Calculated properties

A C atom (in C5H9N2, which has no bond to the surface; bonded to H, C and N; one of 2 alike) of reacted 1,3-dimethylimidazol-2-ylidene (turned into C5H9N2 (with H from the slab, with no bond to the surface)) on amorphous SiO2 terminated with 2.1 OSiMe3 and 2.1 OH per nm² (surface concentration Γ = 0.69 nm⁻²) was studied in r2SCAN+rVV10 (remark: one small patch, and a learned potential made the glass; the surface is metastable, as it has a lower form; other products may be lower), where its C–H bond length equals 1.08 Å, its C–C bond length equals 1.36 Å, its C–N bond length equals 1.38 Å and its height h above the top non-H atom of the adsorbate-free slab equals -1.1 Å.

An O atom (bonded to 2 In and 2 Zn at 2.03 to 2.17 Å) in amorphous oxide of In and Zn in the atomic ratio 1:5 (defect-free, melt-quenched sample 4) was studied in LAK on r2SCAN geometries (remark: such values missed their lab check; a learned potential made the glass), where its ¹⁷O QCC (C_Q) equals 2.52 MHz.

Within optB88-vdW//rev-vdW-DF2, SiCl3N(CH3)2* → N(CH3)2* + SiCl3* on the Ni/Si-terminated NiSi(010) surface (b < a < c) (remark: the same calculation in rev-vdW-DF2 missed its lab check; a lower path, on which other bonds change too, may exist; only an estimate, as no saddle converged) is found to have an energy barrier for the surface reaction from the adsorbed initial state of 0.38 eV and an energy of the activated complex relative to the reactant in the gas phase of -0.43 eV.

An Y–Y defect pair (Y_Hf–Y_Hf) in HfSiO4 (hafnium silicate) [#141] (charge 0, spin 1, about C2h symmetry, nucleus: Si with 4 O at 1.59 to 1.68 Å, 1.68 Å from the atom with the most spin, mean of 2 alike) was studied in r2SCAN on HSE06 geometries, where its site spin magnetisation (Voronoi-cell integration) equals -0.014 electrons.

Within RPBE on r2SCAN geometries, Sc diffusion via vacancies in tantalum aluminum carbide Ta2AlC [#194] (starting from Sc_Al + V_Al, lowest-energy pair with Sc moved to the Ta site) (remark: not checked against measurements; activation energies built on it missed their lab check) is found to have a migration energy in the (001) plane of 1.05 eV and a highest saddle-point energy for solute jumps, relative to the most stable solute–vacancy pair of 1.05 eV.

A gain peak (mostly the antisymmetric stretch of H bonded to two Si) in the infrared difference spectrum (after less before, reacting groups only, field normal to the surface, 20 cm-1 line width) of the step Cl* + H* → HCl(g) (with both atoms from the first of two neighbouring top atoms that aren't dimerised (SiH-Cl and SiH-H); each site atom also has an outer H) on otherwise H-covered Si(001)-2×1 (2.4 nm² cell) was studied in r2SCAN+rVV10 (remark: not checked against measurements; the product may have lower forms), where its IR band strength gained per cell, quoted for a single line with the same peak height equals 7.1 km/mol.

Within r2SCAN+rVV10, the reaction SiH4(g) → SiH3* + H* (dissociative adsorption; SiH3 goes to the In atom and H to the N atom) at two top atoms that face each other across a trough (bare In and bare N) on clean InN(10-10) (1.61 nm² cell) (remark: not checked against measurements; other bonds change too; the product isn't quite the equation's) is found to have an energy of the product relative to the separated reactants of -1.02 eV.

Within RPBE//rev-vdW-DF2, the reaction O2* → 2 O* on Rh(211) precovered with 1.7 hfac per nm² (1.78 nm² cell, hfac: hexafluoroacetylacetonate) (remark: the layer has a lower arrangement that the search missed; the search may have missed a lower arrangement of the layer; the clean surface's cell may differ in width) is found to have a ΔETS relative to the clean surface (gas-phase reference for both) of 0.39 eV.

the reaction N2O* → NO* + N* on Mo(110) precovered with 1.7 C6H6 per nm² (1.75 nm² cell) was studied in optB88-vdW//rev-vdW-DF2 (remark: the same calculation in rev-vdW-DF2 missed its lab check on clean surfaces' barriers; the barrier may be too high, as the path starts above the reactants' lowest state; the layer rearranges into a higher form than its reference, and a lower one may exist; a lower path, on which other bonds change too, may exist), where its reverse reaction barrier with respect to separately adsorbed products equals 2.95 eV and its energy of the activated complex relative to the reactant in the gas phase equals -2.27 eV.

An O atom (bonded to 1 In and 2 Ga; 3.76 Å from the defect) at interstitial H (charge -1; as a hydroxyl; nearest metals Zn at 2.4 Å, In at 2.5 Å, In at 2.5 Å, Ga at 2.7 Å and Ga at 2.7 Å) in a-In–Ga–Zn–O with cation ratio In:Ga:Zn = 2:3:1 was studied in DFT (r2SCAN) (remark: not checked against measurements; a learned potential made the glass; metals trap two of the electrons, and in HSE06 such forms are almost never as stable as charge +1; without the cell's charged background, about 0.2 eV higher per unit of positive charge; with the core hole its sign may differ), where its O 1s binding energy shift in the initial-state approximation, relative to the O mean in the pristine film equals 0.04 eV and its ΔEB(O 1s, initial state) with respect to the same site in the defect-free cell equals 0.00 eV.

Within r2SCAN with semicore states, an O atom (bonded to 2 Ga and 1 Zn at 1.81 to 1.96 Å) in amorphous In-Ga-Zn oxide (In:Ga:Zn = 1:4:1) (defect-free, quenched sample 3) (remark: such values missed their lab check; a learned potential made the glass) is found to have a ¹⁷O QCC (C_Q) of 4.97 MHz.

V_O near the HfSiO4/Si(001) interface (2.9 Å into amorphous HfSiO4 from interface 2, the lower (001) face of Si against HfSiO4, site bonded to 3 Hf) was studied in HISS (remark: one site in one model; a metastable level in HSE06; includes a wider rearrangement of the stack; the carrier is trapped on other atoms nearby; not converged with the cell's size; a lower structure may be missing; the same calculation in HSE06 missed its lab check), where its (+2/+1) charge transition level above the Si VBM equals 1.27 eV.

Within rev-vdW-DF2, a single O adatom on bare RuAl(110) is found to have a nearest-neighbor Al distance at the lowest-energy site of 1.80 Å, a vertical distance above the outermost atom of the clean surface, at the minimum-energy site of 1.09 Å, a Bader charge at the lowest-energy site of -1.18 e and a magnitude of the Hirshfeld atomic spin population N↑ − N↓ of the adatom at the minimum-energy site of 0.00 μ_B.

the aqueous cleavage of the Zr-O bond of Zr(OH)F2-OZr(OH)3 (a cluster model of ZrO2) by OH⁻ (3 further explicit waters, etchant at 1 mol/L, hydrolysis) was studied in ωB97M-V/SMD//B3LYP-D4 (remark: this method missed its lab check; includes the metal's uptake of water; the metal may hold too few waters; forms with a further bridge, which can be much lower, were left out), where its Gibbs free energy of the reactant complex relative to the separated reactants at 25 °C equals -151.1 kJ/mol, its relative Gibbs free energy of the Zr–O cleavage TS at 25 °C (separated reactants = 0) equals -88.7 kJ/mol and its ΔGPC relative to isolated reactants (T = 25 °C) equals -104.9 kJ/mol.

Within binary-encounter-Bethe (BEB) theory on G0W0 levels//ωB97X-D3(BJ), gaseous InBrI (name: bromoiodoindium) (remark: not checked against measurements) is found to have a total ionisation cross section σ_ion for 10 eV electrons of 0.199 Å², a total ionisation cross section σ_ion for 12 eV electrons of 1.69 Å², a total ionisation cross section σ_ion for 15 eV electrons of 4.45 Å², a total ionisation cross section σ_ion for 20 eV electrons of 7.96 Å², a total ionisation cross section σ_ion for 30 eV electrons of 11.8 Å² and a total ionisation cross section σ_ion for 50 eV electrons of 14.2 Å².

Within DFT (r2SCAN), a Zn atom (bonded to 4 O; 2.57 Å from the defect) at an O vacancy with one H 2.6 Å away (charge -1; as H on metal; the missing O was bonded to 2 In and 1 Zn; the metals nearest to the vacant site are In at 1.5 Å, In at 1.9 Å, Zn at 3.3 Å, Zn at 3.4 Å and Zn at 3.5 Å) in amorphous InGaZnO4 of low density (5.53 g/cm³) (remark: such values missed their lab check; a learned potential made the glass; the structure isn't a minimum in HSE06; metals trap two of the electrons, and in HSE06 such forms are almost never as stable as charge +1) is found to have a ⁶⁷Zn quadrupolar coupling constant C_Q of 25.5 MHz and an asymmetry parameter of the nuclear quadrupole interaction of 0.09.